Calculated properties

| compound | space group | case | theory | result |
|---|---|---|---|---|
| C₆H₂F₄ | P2₁/c | at 6 GPa | r2SCAN+D3(BJ) | first-shell F bond distance (max.) 1.339 Å; volume change -20.11 % |
| BaAg2IrF8 | P2/m | +1.5% biaxial strain in the (100) plane | r²SCAN | first-shell F bond distance (max.) 2.924 Å; εzz (z normal to the (100) plane) -1.416 % |
| CCl₂F₃I | Cmce | - | r2SCAN+D3(BJ) | first-shell F bond distance (max.) 1.317 Å |
| C₇H₅F₂NO | P2₁ | at 2 GPa | r2SCAN+D3(BJ) | first-shell F bond distance (max.) 1.344 Å; volume change -10.22 % |
| CuAgBiF₈ | Cm | ε_[100] = -2.25%, uniaxial | r²SCAN | first-shell F bond distance (max.) 2.288 Å |
| Ag₃AlF₈ | C222 | ε_[100] = -1%, uniaxial | r²SCAN | first-shell F bond distance (max.) 2.102 Å; ⟨ε⊥⟩ 0.302 % |
| KBe₂F₅ | C2 | ε_[001] = +0.5%, uniaxial | HSE | first-shell F bond distance (max.) 1.573 Å; ⟨ε⊥⟩ -0.060 % |
| C₂F₆Hg₂O₆S₂ | P1̄ | at 6 GPa | r2SCAN+D3(BJ) | first-shell F bond distance (max.) 1.332 Å; volume change -18.19 % |